Calculated properties

| compound | case | method | remark | transition level above valence band of Si (0/-2) [eV] |
|---|---|---|---|---|
| Si vacancy near the interface of nitrided SiO2 on Si(110) | 2.7 Å on the Si side of interface 1, site bonded to 4 Si atoms | TASK | one site in one model; one charge is only metastable; a nearby site is lower; a lower state of another sort isn't counted; the defect moves or rebonds away from this site; includes a wider rearrangement of the stack; its rebonding leaves an atom further out short of a bond; the same calculation in HSE06 missed its lab check | 1.11 |